{"formula": "HfZr2TaSe8", "sg": "C2/m", "case": "P substituting for Se (site 4 of 4), 1 in 16", "xc": "rVV10", "density of states within about 0.4 eV of the Fermi level [states/eV per atom]": 0.336}
{"formula": "tetragonal MoCo2Ni", "sg": "No. 139", "case": "V(Mo)^0, 32-atom cell", "xc": "vdW-DF-cx", "density of states within about 0.4 eV of the Fermi level [states/eV per atom]": 1.254, "spin polarisation near the Fermi level [%]": -22.90, "net spin moment of the cell [μB]": 9.999, "largest spin moment on one atom [μB]": 0.912}
{"formula": "tetragonal HfAuIn", "sg": "No. 139", "case": "In(Hf)^0, 30-atom cell", "xc": "SG4", "density of states within about 0.4 eV of the Fermi level [states/eV per atom]": 0.400}
{"formula": "MnRuIrGa", "sg": "R3m", "case": "neutral Mn vacancy, 32-atom cell", "xc": "DFT (r2SCAN)", "density of states within about 0.4 eV of the Fermi level [states/eV per atom]": 0.554, "spin polarisation near the Fermi level [%]": 11.26, "net spin moment of the cell [μB]": 3.104, "largest spin moment on one atom [μB]": 3.417}
{"formula": "monoclinic Ga6N5As", "sg": "No. 8", "case": "V(Ga)^0 (site 2 of 6), 24-atom cell", "xc": "DFT (PBEsol)", "remark": "doubtful: a label or description may not fit the structure that was computed", "density of states within about 0.4 eV of the Fermi level [states/eV per atom]": 0.195}
{"formula": "rhombohedral Zr2Mo2C3", "sg": "No. 160", "xc": "hybrid DFT (HSE06)", "density of states within about 0.4 eV of the Fermi level [states/eV per atom]": 0.443}
{"formula": "tetragonal Ca2IrAgC", "sg": "No. 123", "case": "V(Ir)^0, 30-atom cell", "xc": "r2SCAN+SOC", "density of states within about 0.4 eV of the Fermi level [states/eV per atom]": 0.348}
{"formula": "MnPdNi2", "sg": "P4/mmm", "xc": "DFT (PBEsol)", "density of states within about 0.4 eV of the Fermi level [states/eV per atom]": 1.117, "spin polarisation near the Fermi level [%]": 10.18, "largest spin moment on one atom [μB]": 3.383}
{"formula": "tetragonal ZrIn2Ga", "sg": "No. 123", "case": "V(In)^0, 32-atom cell", "xc": "DFT (r2SCAN)", "density of states within about 0.4 eV of the Fermi level [states/eV per atom]": 0.447}
{"formula": "tetragonal Ca2AuCu3Ge4", "sg": "No. 115", "case": "Pt(Au), 1 in 4", "xc": "DFT (PBEsol)", "density of states within about 0.4 eV of the Fermi level [states/eV per atom]": 0.377}
{"formula": "tetragonal TiTaAl4", "sg": "No. 119", "case": "N(i)^0, 24-atom cell", "xc": "hybrid DFT (HSE06)", "density of states within about 0.4 eV of the Fermi level [states/eV per atom]": 0.390}
{"formula": "tetragonal La2Au4Ga3Sb", "sg": "No. 115", "xc": "r2SCAN+D3(BJ)", "density of states within about 0.4 eV of the Fermi level [states/eV per atom]": 0.453}
{"formula": "rhombohedral NiCu", "sg": "No. 166", "xc": "DFT (PBEsol)", "density of states within about 0.4 eV of the Fermi level [states/eV per atom]": 1.020, "spin polarisation near the Fermi level [%]": -19.28, "largest spin moment on one atom [μB]": 0.488}
{"formula": "MnAsS4", "case": "Ge(As) in a sheet, 1 in 6", "xc": "hybrid DFT (HSE06)", "density of states within about 0.4 eV of the Fermi level [states/eV per atom]": 0.140, "spin polarisation near the Fermi level [%]": 1.04, "net spin moment of the cell [μB]": 13.79, "largest spin moment on one atom [μB]": 3.209}
{"formula": "orthorhombic PtGe2", "sg": "No. 58", "xc": "hybrid DFT (HSE06)", "density of states within about 0.4 eV of the Fermi level [states/eV per atom]": 0.297}
{"formula": "tetragonal Cu3AsSe4", "sg": "No. 121", "xc": "N12", "density of states within about 0.4 eV of the Fermi level [states/eV per atom]": 0.344}
{"formula": "orthorhombic HfZrSn", "sg": "No. 62", "xc": "DFT (r2SCAN)", "density of states within about 0.4 eV of the Fermi level [states/eV per atom]": 0.754}
{"formula": "orthorhombic Ca2Ag4Zn3Al", "sg": "No. 21", "case": "Li(Zn) (8-fold site), 1 in 9", "xc": "hybrid DFT (HSE06)", "remark": "doubtful", "density of states within about 0.4 eV of the Fermi level [states/eV per atom]": 0.350}
{"formula": "orthorhombic Y2Pt5Cu5", "sg": "No. 47", "xc": "r2SCAN+SOC", "density of states within about 0.4 eV of the Fermi level [states/eV per atom]": 0.395}
{"formula": "NiAg2Cu4", "sg": "Cm", "xc": "DFT-LDA", "density of states within about 0.4 eV of the Fermi level [states/eV per atom]": 0.449}
{"formula": "rhombohedral Ge2Si5C5Sn2", "sg": "No. 160", "xc": "hybrid DFT (HSE06)", "density of states within about 0.4 eV of the Fermi level [states/eV per atom]": 0.107}
{"formula": "hexagonal MoIr3", "sg": "No. 194", "case": "Mn(Mo), 1 in 6", "xc": "TASK", "density of states within about 0.4 eV of the Fermi level [states/eV per atom]": 0.501, "spin polarisation near the Fermi level [%]": 11.67, "net spin moment of the cell [μB]": 4.561, "largest spin moment on one atom [μB]": 4.043}
{"formula": "Ti3TaNb2Ru6", "sg": "P-3m1", "xc": "r2SCAN+SOC", "density of states within about 0.4 eV of the Fermi level [states/eV per atom]": 1.065}
{"formula": "Y4InSe3", "sg": "I4/mmm", "case": "P substituting for Se (site 2 of 2), 1 in 15", "xc": "hybrid DFT (HSE06)", "density of states within about 0.4 eV of the Fermi level [states/eV per atom]": 0.240}